formula	symmetry	case	functional	remark	cell spin magnetic moment [μB]	maximum atom-resolved spin moment [μB]
zinc blende gallium antimonide	F-43m, No. 216	Na_Ga, 1 in 16	DFT (PBEsol)	doubtful: the moment doesn't fit the electron count, so bands are partly filled on this k-mesh	0.889	0.063